formula & symmetry & case & theory & remark & result & measured \\
\hline
Co$_{2}$ZrSi$_{2}$ & I4/mmm & - & DFT-LDA & without LO-TO splitting & highest optical phonon frequency at Γ 521 cm⁻¹ & - \\
AgInTe$_{2}$ (silver indium telluride) & P$\bar{4}$m2 & - & DFT (PBE) & - & lowest zone-centre optic mode frequency (negative when imaginary) 31.71 cm⁻¹ & - \\
CdSnO2 & P4mm & - & SevenNet-l3i5+D3(BJ) (machine-learned potential) & doubtful: it relaxed to a cell whose proportions differ from the given one's by over 8% & volume 16 A^3/atom & - \\
SnBi$_{2}$Te$_{4}$ & I$\bar{4}$m2 & P = 4 GPa & DFT (PBE) & - & volume 33 A^3/atom & - \\
CdSnN2 & R3m & - & DFT (PBE) & - & N(E) within ~0.2 eV of E$_{F}$ 0.160 states/eV per atom; Fermi-surface average of v$_{F}$ 1.896 10⁵ m/s & - \\
HfMoN$_{2}$ & P$\bar{3}$m1 & - & PET-OMAD-S (machine-learned potential) & - & shear modulus (VRH average) 153.3 GPa; aggregate Young's modulus Y (VRH) 389.7 GPa; elastic stiffness constant C$_{11}$ 419.3 GPa; elastic stiffness constant C$_{12}$ 147.2 GPa; elastic stiffness constant C$_{13}$ 226.3 GPa; elastic stiffness constant C$_{33}$ 594.0 GPa & - \\
Ru$_{3}$Co$_{2}$ & P$\bar{3}$m1 & - & DFT (PBE) & - & ΔH$_{f}$ 0.6 eV/atom & - \\
In$_{2}$Ga$_{3}$NAs$_{4}$ & R3m & - & DFT (PBEsol) & - & ΔH$_{f}$ -0.2 eV/atom & - \\
InGaAlAs$_{3}$ & P3m1 & - & GFN1-xTB (tight binding) & without LO-TO splitting & highest optical phonon frequency at Γ 326 cm⁻¹ & - \\
cubic CsPbF3 & Pm-3m & - & vdW-DF-cx & - & ΔH$_{f}$ -2.7 eV/atom & - \\
Pd$_{2}$Ni$_{3}$ & R$\bar{3}$m & - & EAM (force field) & - & bulk elastic modulus 147 GPa & - \\
HfGe4SiN8 & R3m & - & DFT (PBEsol) & - & bulk elastic modulus 234 GPa & - \\
Tl$_{2}$Mn$_{3}$BiO$_{8}$ & R$\bar{3}$m & - & DFT (r2SCAN) & - & largest single-site spin moment (m$_{max}$) 4.210 μ_B & - \\
CoZnO2 & P-6m2 & - & rigid-ion Morse (force field) & doubtful: it relaxed to a cell whose proportions differ from the given one's by over 8% & volume 11 A^3/atom & - \\
NbSn2Te6 & C2/m & - & PET-OMat-S (machine-learned potential) & - & volume 31 A^3/atom & - \\
Pd$_{6}$GeSi$_{2}$ & P$\bar{6}$2m & - & DFT-LDA & - & ΔH$_{f}$ -0.7 eV/atom & - \\
LaAl2 & Fd-3m & on the lattice of CaAl2 & DFT (PBEsol) & without LO-TO splitting & highest optical phonon frequency at Γ 354 cm⁻¹ & - \\
ordered Ga$_{0.5}$Al$_{0.5}$N & P3m1 & uniaxially strained by +1% along [11$\bar{2}$0] & SCAN & - & computed energy gap 3.4 eV & - \\
CuPt-ordered Ga2PAs & R3m & - & SevenNet-0+D3(BJ) (machine-learned potential) & without LO-TO splitting & highest optical phonon frequency at Γ 346 cm⁻¹ & - \\
ZrSiC$_{2}$ & P6$_{3}$mc & - & HSE03 & - & computed minimum direct energy gap 1.153 eV & - \\
BaScIr6Si4 & P6/mmm & at 3 GPa & DFT (PBEsol) & - & volume 16 A^3/atom & - \\
Pb2ZrTiO6 & Pmm2 & +1.6% biaxial strain in the (001) plane, other dimensions held & SevenNet-l3i5+D3(BJ) (machine-learned potential) & - & strain-induced change in total energy 5.612 meV atom⁻¹; direction-averaged in-plane stress σ$_{ip}$ (positive for tension) 4.018 GPa & - \\
ordered Si$_{0.5}$Ge$_{0.5}$ & P3m1 & - & GW (G0W0 from PBE) & - & computed energy gap 0.8 eV & Si0.5Ge0.5 (alloy, amorphous): optical gap 1.43 eV (film, hydrogenated a-Si,Ge:H, about 50 at.% Ge, magnetron sputtered, Tauc plot) \\
gamma-dicalcium silicate & Pnma & - & DFT-LDA & - & computed minimum direct energy gap 4.202 eV & - \\